free-standing defect-free H-phase MoS$_{2}$ monolayer with one Rh adatom, at 6% biaxial tensile strain, at the lowest-energy site by r²SCAN+rVV10 => distance from the sheet's mid-plane 0.00 Å, Bader charge of Rh 0.17 e, Hirshfeld moment of Rh 0.07 μB, net spin moment 1 μB, shortest Rh-S distance 2.29 Å, shortest Rh-Mo distance 2.45 Å
In single atom on defective free-standing 1H-MoS$_{2}$ monolayer with one missing Mo atom, activated state for permeation through the membrane by r²SCAN+rVV10 => distance from the sheet's mid-plane 2.96 Å, Bader charge of In 0.83 e, Hirshfeld moment of In 0.11 μB, net spin moment 1 μB, shortest In-S distance 2.57 Å, deformation energy of the sheet 0.59 eV
one Pd atom on free-standing monolayer 1H-MoS2 with a 21.8° tilt boundary of pentagons and heptagons, with S-S bonds, at the transition state for passing through by r²SCAN+rVV10 => distance from the sheet's mid-plane 0.58 Å, Bader charge of Pd 0.10 e, Hirshfeld moment of Pd 0.10 μB, net spin moment 2 μB, shortest Pd-S distance 2.25 Å, shortest Pd-Mo distance 2.63 Å
single Na adatom on a free-standing h-BN monolayer containing a divacancy, at its adsorption site by r²SCAN+rVV10 (remark: this method missed its lab check) => distance from the sheet's mid-plane 1.72 Å